Simulation summary

Zr5C2O3 (R-3m) | DFT (PBEsol) | density of states within about 0.2 eV of the Fermi energy 0.408 states/eV per atom
WVSi2 (Pmm2) | PBEsol+SOC | density of states within about 0.2 eV of the Fermi energy 0.633 states/eV per atom
PtPdHg2 (C2/m) | DFT (PBEsol) | density of states within about 0.2 eV of the Fermi energy 0.415 states/eV per atom | avg. Fermi velocity vF 6.852 10⁵ m/s
Zn-Ga compound Zn3Ga (Immm), +1% biaxial strain parallel to (001) | DFT-LDA | density of states within about 0.2 eV of the Fermi energy 0.290 states/eV per atom | avg. Fermi velocity vF 13.05 10⁵ m/s